When a Hg dopant on a Cd site in zinc-blende cadmium(II) selenide in F$\bar{4}$3m (1 in every 16 substituted) is calculated with DFT (r2SCAN), the substitution energy is 1.04 eV.
We ran hybrid DFT (HSE06) on a Bi dopant on a P site (next to 3 Nb and 3 Ti) in trigonal Nb$_{3}$TiC$_{2}$P$_{2}$ in P3m1 (1 in every 8 substituted) and found that its substitution energy is 3.54 eV.
When an In dopant on a Ca site in rock-salt calcia in Fm$\bar{3}$m (1 in every 27 substituted) is calculated with vdW-DF-cx (remark: doubtful: it includes the strain energy of another functional's geometry), the substitution energy is 4.75 eV.
We ran DFT (r2SCAN) on a Pt dopant on a Ge site (site 2 of 2) in orthorhombic germanium(IV) sulfide in Fdd2 (1 in every 12 substituted) and found that its substitution energy is 2.37 eV.
When a Ni dopant on a Co site (site 1 of 2) in tetragonal Al$_{2}$PtCo$_{2}$IrMn$_{2}$ in P$\bar{4}$m2 (1 in every 8 substituted) is calculated with DFT (r2SCAN), the substitution energy is -0.34 eV.
When a Rb dopant on a Ba site in hexagonal Cu$_{2}$Pt$_{3}$Ba in P6/mmm (1 in every 6 substituted) is calculated with r2SCAN+SOC (remark: doubtful), the substitution energy is 2.64 eV.
We ran DFT (r2SCAN) on an Au dopant on a Ru site in tetragonal AgRuSc$_{2}$C in P4/mmm (1 in every 6 substituted) and found that its substitution energy is 0.52 eV.
We ran DFT (r2SCAN) on an Al dopant on a Zn site in cubic Zn$_{4}$ZrHf in F$\bar{4}$3m (1 in every 16 substituted) and found that its substitution energy is -0.58 eV.
We ran DFT-PBEsol on a Pd dopant on a Sn site in L12 SnPt$_{3}$ in Pm$\bar{3}$m (1 in every 8 substituted) and found that its substitution energy is 1.89 eV.
We ran DFT (r2SCAN) on an Ag dopant on a Zn site in cubic AlZnY$_{2}$ in Fm$\bar{3}$m (1 in every 8 substituted) and found that its substitution energy is 0.20 eV.
We ran DFT (r2SCAN) on a Hg dopant on a Na site in tetragonal TlNaO$_{2}$ in I4$_{1}$/amd (1 in every 8 substituted) and found that its substitution energy is 3.07 eV.
We ran rev-vdW-DF2 on a Ge dopant on an In site in tetragonal AlIn$_{2}$Sc$_{3}$ in P4/mmm (1 in every 8 substituted) (remark: doubtful: it includes the strain energy of another functional's geometry) and found that its substitution energy is -0.18 eV.